GW (G0W0 from PBE) run on NaLiBr2 [P4/mmm] finished: calculated band-gap energy = 6.94 eV
GGA-PBE run on orthorhombic CaMgF4 [Cmmm], +3.6% strain along [100], no Poisson relaxation finished: calculated band-gap energy = 6.47 eV
HSE06@PBE run on SiGe2N4 [I-42d], -1% biaxial strain in the (001) plane finished: calculated band-gap energy = 4.27 eV
GW (G0W0 from PBE) run on gallium mononitride, (0001) plane strained biaxially by +2% finished: calculated band-gap energy = 2.80 eV; vs measured: unstrained GaN (hexagonal, P63mc): band gap = 3.4 eV
HSE06@PBE run on Sn2SSe3 [P3m1], -2.25% biaxial strain in the (0001) plane, other dimensions held finished: calculated band-gap energy = 1.04 eV
HSE06@PBE run on trigonal W2S3Se [P3m1], (0001) plane strained biaxially by -1% finished: calculated band-gap energy = 1.29 eV
HSE06@PBE run on monoclinic SnGeSi2O8 [P2/m], (001) plane strained biaxially by +2.4% finished: calculated band-gap energy = 3.66 eV
LDA run on Sc3InN4 [C2/m] finished: calculated band-gap energy = 0.91 eV
HSE06@PBE run on Pt4SeS7, 2D sheet, +2% equibiaxial in-plane strain finished: calculated band-gap energy = 2.30 eV
GGA-PBE run on Sc2AlIn3N6 [P1], -1.5% biaxial strain in the (010) plane finished: calculated band-gap energy = 1.70 eV
LDA run on NaSrP [P-62m], -1% biaxial strain in the (0001) plane finished: calculated band-gap energy = 1.15 eV
HSE run on CdZn2SeTe2 [Cm] finished: calculated band-gap energy = 1.66 eV
HSE run on orthorhombic Mg3ZnS4 [Cmmm] finished: calculated band-gap energy = 2.28 eV
r²SCAN run on tetragonal Ba2TiTaO6 [P4/mmm], +2.4% strain along [001], no Poisson relaxation finished: calculated band-gap energy = 0.00 eV
HSE06@PBE run on tetragonal CaIn2Se4 [I-42m] finished: calculated band-gap energy = 1.83 eV
r²SCAN run on Fe2Ge3 [P-4c2], on the lattice of Ru2Ge3 finished: calculated band-gap energy = 0.00 eV